First-principles data

Compound  System  Functional  Remark  Result
ClF3 adsorbed on aminated monoclinic HfO2(001), with 3.8 bridging NH2 and 3.8 bridging OH per nm²  coverage 0.95 per nm², reacted: split into FCl (unbound) and 2 × F (on Hf), 2 Cl-F bonds opened  r2SCAN+rVV10  not checked against measurements; the surface is metastable, as it has a lower form; other products may be lower  reactive chemisorption energy, gas-phase reference (negative = exothermic) -3.72 eV
amorphous SiO2 film on amorphous InGaZnO4  O atom (bonded to 1 H at 0.97 Å, 1 Zn at 2.11 Å and 2 In at 2.20 to 2.42 Å; bonded to the added H; 2.0 Å into the amorphous InGaZnO4 from the interface) at an O vacancy with added H and F (charge +2; 2.9 Å into the amorphous InGaZnO4 from the interface) in a stack  PBEsol ΔSCF on HSE06 geometries  atoms' shifts narrowly missed their lab check; one small model of the interface; includes a wider rearrangement of the stack  O 1s BE shift (reference: mean peak position inside the amorphous InGaZnO4, defect absent) 1.37 eV; O 1s initial-state shift with respect to the average binding energy in the interior of the amorphous InGaZnO4 without the defect 0.71 eV; O 1s final-state shift, referenced to the mean peak position in the interior of the pristine amorphous InGaZnO4 0.66 eV